Calculations on rhombohedral KScSTe (space group R3m, rhombohedral) (uniaxial strain ∥ [112̄0]: +0.75%) with GGA-PBE yield a strain averaged over the two transverse directions of -0.184 %.
With GGA-PBEsol, we obtain for hexagonal LuGaO₃ (space group P6₃/mmc, hexagonal) (uniaxial strain ∥ [11̄00]: -1.2%) a strain averaged over the two transverse directions of 0.410 %.
Calculations on trigonal TaNbCN (space group P3m1, trigonal) (uniaxial strain ∥ [11̄00]: +1%) with GGA-PBE yield a strain averaged over the two transverse directions of -0.218 %.
With r²SCAN, we obtain for rhombohedral Zr₃CN (space group R3̄, rhombohedral) (uniaxial strain ∥ [0001]: +1.6%) a strain averaged over the two transverse directions of -0.375 %.
Calculations on rhombohedral ZrSiC₂ (space group R3m, rhombohedral) (uniaxial strain ∥ [0001]: -0.8%) with GGA-PBEsol yield a strain averaged over the two transverse directions of 0.212 %.
Calculations on rhombohedral BiSbSeTe₂ (space group R3m, rhombohedral) (uniaxial strain ∥ [0001]: -1.2%) with PBE+D3(BJ) yield a strain averaged over the two transverse directions of 0.335 %.
Calculations on Sc2Fe17C3 (space group R-3m) (+1.2% uniaxial strain along [0001]) with GGA-PBEsol yield a strain averaged over the two transverse directions of -0.233 %.
With GGA-PBEsol, we obtain for tetragonal TiHfCN (space group P4/mmm, tetragonal) (uniaxial strain ∥ [001]: -0.8%) a strain averaged over the two transverse directions of 0.138 %.
With GGA-PBE, we obtain for hexagonal La2O3 (space group P-3m1) (+2% uniaxial strain along [1-100]) a strain averaged over the two transverse directions of -0.799 %.
Calculations on trigonal InAlN₂ (space group P3m1, trigonal) (uniaxial strain ∥ [0001]: +2%) with GGA-PBE yield a strain averaged over the two transverse directions of -0.454 %.
Calculations on tetragonal ZrTi₃O₈ (space group P4̄m2, tetragonal) (uniaxial strain ∥ [001]: +1.5%) with GGA-PBE yield a strain averaged over the two transverse directions of -0.463 %.
With r²SCAN, we obtain for Hf4Sn2SiGeO16 (space group P-4m2) (+1.6% uniaxial strain along [110]) a strain averaged over the two transverse directions of -0.635 %.
With GGA-PBEsol, we obtain for 2H-silicon (uniaxial strain ∥ [11̄00]: +0.5%) a strain averaged over the two transverse directions of -0.098 %.
Calculations on rhombohedral CdSnSb₂ (space group R3m, rhombohedral) (uniaxial strain ∥ [11̄00]: +1.5%) with GGA-PBEsol yield a strain averaged over the two transverse directions of -0.570 %.
With GGA-PBEsol, we obtain for W3AlC2 (space group P63/mmc) (-0.8% uniaxial strain along [0001]) a strain averaged over the two transverse directions of 0.246 %.
With GGA-PBEsol, we obtain for trigonal TaNbN₂ (space group P321, trigonal) (uniaxial strain ∥ [11̄00]: -0.75%) a strain averaged over the two transverse directions of 0.195 %.